[DFT-PBEsol] Cd1 Mn1 Te2 (Cmmm), biaxially strained by +1% in the (100) plane: total magnetic moment per atom = 0.00 μB/atom
[DFT-PBE] NaCl-type MnTe (remark: not the ground state): total magnetic moment per atom = 2.28 μB/atom
[DFT-PBE] Co1 Cu6 Pt1 (P-6m2): total magnetic moment per atom = 0.19 μB/atom
[DFT-PBEsol] B4 La1 Ni3 O12 (R32): total magnetic moment per atom = 0.15 μB/atom